Formula	Space group	System	Functional	Remark	Result
Pd4Ge	P-1, No. 2	interstitial boron atom (B_i)	r²SCAN	-	B binding energy (one added atom) 0.07 eV; relaxation volume of one B interstitial 12.2 Å^3; net spin moment change of the simulation cell after inserting one boron atom 0.00 μB
HfTaC	Pnma, No. 62	interstitial boron atom (B_i)	r²SCAN	-	B binding energy (one added atom) 0.83 eV; relaxation volume of one B interstitial 5.1 Å^3; net spin moment change of the simulation cell after inserting one boron atom 0.00 μB
Ni3Si2	Cmcm	interstitial B	r²SCAN	-	B binding energy (one added atom) -1.22 eV; relaxation volume of one B interstitial 7.0 Å^3; net spin moment change of the simulation cell after inserting one boron atom 0.00 μB
FeGa	R-3m, No. 166	interstitial boron atom (B_i)	r²SCAN	-	B binding energy (one added atom) -1.81 eV; relaxation volume of one B interstitial 7.2 Å^3; net spin moment change of the simulation cell after inserting one boron atom -1.88 μB
ZnZr8N4	I4/m, No. 87	interstitial boron atom (B_i)	r²SCAN	-	B binding energy (one added atom) 0.46 eV; relaxation volume of one B interstitial 5.8 Å^3; net spin moment change of the simulation cell after inserting one boron atom 0.00 μB
Ta3Ga2N	P4132, No. 213	interstitial boron atom (B_i)	r²SCAN	-	B binding energy (one added atom) -3.06 eV; relaxation volume of one B interstitial 10.5 Å^3; net spin moment change of the simulation cell after inserting one boron atom 0.00 μB
Co8Ni3	C2/m	interstitial B	r²SCAN	-	B binding energy (one added atom) -0.72 eV; relaxation volume of one B interstitial 7.9 Å^3; net spin moment change of the simulation cell after inserting one boron atom -1.24 μB
Ni2N	P4/mmm	interstitial B	r²SCAN	-	B binding energy (one added atom) -0.95 eV; relaxation volume of one B interstitial 5.9 Å^3; net spin moment change of the simulation cell after inserting one boron atom 0.00 μB
CoB	Pnma	interstitial B	r²SCAN	-	B binding energy (one added atom) -2.88 eV; relaxation volume of one B interstitial 9.0 Å^3; net spin moment change of the simulation cell after inserting one boron atom 0.00 μB
Hf3Cu4Si2	P-62m, No. 189	interstitial boron atom (B_i)	r²SCAN	-	B binding energy (one added atom) -1.03 eV; relaxation volume of one B interstitial 8.8 Å^3; net spin moment change of the simulation cell after inserting one boron atom 0.00 μB
orthorhombic Fe3B	Pnma	interstitial B	r²SCAN	-	B binding energy (one added atom) -1.08 eV; relaxation volume of one B interstitial 6.0 Å^3; net spin moment change of the simulation cell after inserting one boron atom -0.95 μB
TaGe	P213	interstitial B	r²SCAN	-	B binding energy (one added atom) -1.19 eV; relaxation volume of one B interstitial 3.5 Å^3; net spin moment change of the simulation cell after inserting one boron atom 0.00 μB
Ti3P-type Ta3Si	-	interstitial boron atom (B_i)	r²SCAN	-	B binding energy (one added atom) -0.18 eV; relaxation volume of one B interstitial 6.1 Å^3; net spin moment change of the simulation cell after inserting one boron atom 0.00 μB
Mo2Si	I4/mcm, No. 140	interstitial boron atom (B_i)	r²SCAN	-	B binding energy (one added atom) -1.54 eV; relaxation volume of one B interstitial 8.9 Å^3; net spin moment change of the simulation cell after inserting one boron atom 0.00 μB
Pd8Cu2In	C2/m, No. 12	interstitial boron atom (B_i)	r²SCAN	-	B binding energy (one added atom) 0.79 eV; relaxation volume of one B interstitial 9.3 Å^3; net spin moment change of the simulation cell after inserting one boron atom 0.00 μB
Mn3Sn2Ge	P6/mmm, No. 191	interstitial boron atom (B_i)	r²SCAN	-	B binding energy (one added atom) -2.03 eV; relaxation volume of one B interstitial 11.0 Å^3; net spin moment change of the simulation cell after inserting one boron atom 0.70 μB
GeSi7	P-43m	interstitial B	r²SCAN	-	B binding energy (one added atom) -3.96 eV
Ti4AlC3	P63/mmc, No. 194	interstitial boron atom (B_i)	r²SCAN	-	B binding energy (one added atom) -0.41 eV; relaxation volume of one B interstitial -2.8 Å^3; net spin moment change of the simulation cell after inserting one boron atom 0.00 μB
Sc3Ru2Zn	P4/mmm, No. 123	interstitial boron atom (B_i)	r²SCAN	-	B binding energy (one added atom) -0.43 eV; relaxation volume of one B interstitial 13.9 Å^3; net spin moment change of the simulation cell after inserting one boron atom 0.00 μB
ZrTiN2	R-3m, No. 166	interstitial boron atom (B_i)	r²SCAN	-	B binding energy (one added atom) -4.14 eV; relaxation volume of one B interstitial 8.6 Å^3; net spin moment change of the simulation cell after inserting one boron atom 0.00 μB
Lu2ZrO5	Cmcm, No. 63	interstitial boron atom (B_i)	r²SCAN	-	B binding energy (one added atom) -3.78 eV; relaxation volume of one B interstitial 6.2 Å^3; net spin moment change of the simulation cell after inserting one boron atom 1 μB
ScHf5	P-62m, No. 189	interstitial boron atom (B_i)	r²SCAN	-	B binding energy (one added atom) 0.21 eV; relaxation volume of one B interstitial 11.5 Å^3; net spin moment change of the simulation cell after inserting one boron atom 0.00 μB
Rh2As	Pnma, No. 62	interstitial boron atom (B_i)	PBEsol	-	B binding energy (one added atom) -0.67 eV; relaxation volume of one B interstitial 14.9 Å^3; net spin moment change of the simulation cell after inserting one boron atom 0.00 μB
V8C7	P4332	interstitial B	r²SCAN	-	B binding energy (one added atom) -1.48 eV; relaxation volume of one B interstitial 1.4 Å^3; net spin moment change of the simulation cell after inserting one boron atom 0.00 μB
InTe5	Cm, No. 8	interstitial boron atom (B_i)	r2SCAN+rVV10	with the framework broken	B binding energy (one added atom) -0.53 eV
Nb5Si3	P63/mcm	interstitial B	r²SCAN	-	B binding energy (one added atom) 2.80 eV; relaxation volume of one B interstitial 2.4 Å^3; net spin moment change of the simulation cell after inserting one boron atom 0.00 μB
Zr2TiN2	C2/m, No. 12	interstitial boron atom (B_i)	r²SCAN	-	B binding energy (one added atom) 0.01 eV; relaxation volume of one B interstitial 6.4 Å^3; net spin moment change of the simulation cell after inserting one boron atom 0.00 μB
orthorhombic lutetium tungstate	-	interstitial boron atom (B_i)	r²SCAN	-	B binding energy (one added atom) -2.37 eV; relaxation volume of one B interstitial 16.3 Å^3; net spin moment change of the simulation cell after inserting one boron atom 1 μB
TiPt8	I4/mmm	interstitial B	r²SCAN	-	B binding energy (one added atom) 0.05 eV; relaxation volume of one B interstitial 10.0 Å^3; net spin moment change of the simulation cell after inserting one boron atom 0.00 μB
Sc3SbTe3	I4132, No. 214	interstitial boron atom (B_i)	r2SCAN+rVV10	-	B binding energy (one added atom) -2.54 eV; relaxation volume of one B interstitial 7.4 Å^3; net spin moment change of the simulation cell after inserting one boron atom 0.00 μB
Hf2TiN3	I4/mmm, No. 139	interstitial boron atom (B_i)	r²SCAN	with one N atom pushed out of its site	B binding energy (one added atom) -3.23 eV; relaxation volume of one B interstitial 11.8 Å^3
inverse spinel magnesium gallate	Imma, No. 74	interstitial boron atom (B_i)	r²SCAN	may include the filling of a band	B binding energy (one added atom) -3.94 eV